Computed values

- Ge₂Si₇C (Imm2), +4.5% shear strain between [010] and [100]: GFN1-xTB (tight binding) (remark: doubtful: the gap is so narrow that the bands may be crossed or inverted) computed bandgap 0.02 eV
- Sc4FeAl3 (P4/mmm), +1.6% biaxial strain in the (001) plane: OFR2 computed bandgap 0.00 eV
- Mn2FePtNi2 (P4mm): GGA-PBEsol (remark: doubtful) RI at 589 nm 3.063
- lead(IV) oxide (PbO₂) (I4₁/amd), +1% biaxial strain in the (100) plane: optPBE-vdW density of states within about 0.2 eV of the Fermi energy 0.623 states/eV per atom, total energy per atom referenced to zero strain 1.469 meV atom⁻¹, mean biaxial stress (tension positive) 1.536 GPa
- NiCoFeMn (R3m), +4.5% biaxial strain in the (0001) plane, other dimensions held: MEAM (force field) total energy per atom referenced to zero strain 51.54 meV atom⁻¹, mean biaxial stress (tension positive) 14.12 GPa
- RuY₂LiO₆ (C2/m), at 20 GPa: HSE lattice constant a 9.136 Å, length of lattice vector b 5.099 Å, lattice constant c 5.277 Å, density ρ 6.383 g/cm3, mean NN distance 1.943 Å, minimum first-shell distance around O 1.883 Å
- TiCr₂HfN₂ (Pm): SevenNet-l3i5 (machine-learned potential) bulk modulus 177 GPa
- Cu₃CoTi₄ (I4mm): r²SCAN heat of formation -0.10 eV per atom
- ordered In₀.₅Al₀.₅Se (I4̄2d): GLLB-SC mh* (harmonic average over directions) 0.529 m_0
- ZrSiC₂ (P3m1): r²SCAN average electron effective mass 0.33 m_0
- chalcopyrite lithium aluminum telluride: GGA-PBEsol average electron effective mass 0.38 m_0
- PtSrF₆ (Fm3̄m), +4.5% biaxial strain in the (001) plane: GGA-PBEsol volume per atom 21.6 Å^3/atom
- AlNiRhMn (Pmmm), on the lattice of MnRhNiGa: DFT-LDA magnetization M 1.07 μB/atom
- SrCsP (P4/nmm), on the lattice of CsCaP: HSE bulk modulus 30 GPa
- silver metagermanate (Ag₂GeO₃) (Imm2): MACE-MPA-0 (machine-learned potential) lowest ω_opt(Γ) (< 0 if imaginary) -29.19 1/cm
- CrSi2 (Fddd), +2.25% shear strain between [010] and [100]: TASK absorption edge at α = 10 μm⁻¹ 1.125 eV, reflectance at 589 nm 51.00 %, RI at 589 nm 4.862, extinction coefficient k at 589 nm 2.308, RI at 193 nm 2.978, extinction coefficient k at 193 nm 3.275; vs expt.: CrSi2 (P6222): refractive index 2.458 (at 400 nm, polycrystalline film)
- FeWS2Se2 (C2/m): r2SCAN+rVV10 computed bandgap 0.00 eV
- Mn₄P₃ (C2/m): r2SCAN+rVV10 density of states within about 0.4 eV of the Fermi energy 0.523 states/eV per atom, spin polarisation of the electronic states near the Fermi level -18.16 %, largest single-site spin moment (m_max) 3.326 μ_B
- AuSnSb (P213), +3% biaxial strain in the (001) plane: r²SCAN density of states within about 0.4 eV of the Fermi energy 0.413 states/eV per atom, total energy per atom referenced to zero strain 19.60 meV atom⁻¹, mean biaxial stress (tension positive) 3.615 GPa
- CoIrMnGe (F4̄3m): GGA-PBEsol elastic Debye temperature θD 354.1 K
- Al₂ScB₆ (P6/mmm): MACE-MPA-0 (machine-learned potential) (remark: without LO-TO splitting) ω_max(Γ) 816 1/cm
- CuPd₂Ta (P4/mmm): RPA@r2SCAN heat of formation -0.29 eV per atom
- SnTa₃O₈ (P2): r²SCAN volume per atom 12.8 Å^3/atom
- Al₄Ni₂CoTa (P4/mmm): MACE-MPA-0 (machine-learned potential) volume per atom 13.2 Å^3/atom